Computed values

With PBE+D3(BJ), we obtain for α-tin(II) oxide an elastic stiffness constant C33 of 41.50 GPa, an elastic stiffness constant C44 of 29.51 GPa and a Poisson's ratio (Voigt–Reuss–Hill average) of 0.242. With PBEsol, we obtain for TaVCSi in R3m a volume of 12.6 Å^3/atom. Calculations on Sn₂Cu₃Au₃ in Amm2 with PBEsol yield a formation enthalpy of -0.03 eV/atom. Calculations on MoN in P63/mmc with PET-OMAD-S (machine-learned potential) (remark: doubtful: it includes the strain energy of another functional's geometry) yield a formation enthalpy of -0.61 eV/atom. In experiments on MoN (phase not stated), the formation enthalpy is -17 kcal/mol.